Simulation summary

Crystal & Symmetry & System & Functional & Remark & Result \\
\hline
InBN$_{2}$ & P3m1 & - & DFT (PBE) & - & electron effective mass m* 0.16 m_0 \\
RuIr$_{5}$ & C2/m & (100)-oriented surface, thickness t = 8.8 Å & DFT (r2SCAN) & - & electron work function 5.4 eV \\
GaBiSb$_{6}$Se$_{4}$Te$_{8}$ & - & 2D form & HSE06@PBE & doubtful & ionisation energy 5.2 eV \\
WSe2 & - & neutral Se-on-W antisite in a sheet, 36-atom cell & DFT (PBEsol) & - & ionisation energy 4.8 eV \\
YNbO$_{4}$ & P2/c & (001)-oriented surface, thickness t = 5.3 Å & AM05 & - & specific surface energy 0.9 J/m^2 \\
PbZnTe2 & P63mc & - & PBE+D3(BJ) & - & cell volume per atom 34 Å³/atom \\
HfSnSi$_{2}$O$_{8}$ & I$\bar{4}$m2 & Sc substitutional on Sn (Sc$_{\mathrm{Sn}}$), 1 out of 4 & PET-OMat-S (machine-learned potential) & - & substitutional energy -4.5 eV \\
TiVO$_{4}$ & P$\bar{4}$2$_{1}$m & (100)-oriented surface, thickness t = 6.8 Å & DFT (PBEsol) & - & magnetic moment per atom 0.2 μB/atom \\
Ga$_{3}$AsSb$_{2}$ & P3m1 & (11$\bar{2}$0)-oriented surface, thickness t = 8.6 Å & PET-OMAD-S (machine-learned potential) & - & specific surface energy 0.5 J/m^2 \\
K$_{2}$AgAs & Cmcm & Sn substitutional on As (Sn$_{\mathrm{As}}$), x_Sn = 12.5% & DFT (r2SCAN) & - & unit cell dimension a 10.03 Å; lattice parameter b 7.997 Å; length of lattice vector c 6.075 Å; mean dopant-site bond length (CN = 2) 2.683 Å; lattice volume change on a per-atom basis 2.393 % \\
Mg$_{2}$ZnS$_{3}$ & P$\bar{3}$m1 & (11$\bar{2}$0)-oriented surface, thickness t = 7.3 Å & DFT (PBEsol) & - & specific surface energy 0.8 J/m^2 \\
BiSeCl & Pnma & (001)-oriented surface, thickness t = 15.6 Å & DFT (PBE) & doubtful: this method may have relaxed the cell to another structure than the given one & nearest-neighbor distance averaged over all atoms 2.834 Å; slab thickness between the outermost nuclei 15.06 Å; shortest nearest-neighbor distance 2.700 Å \\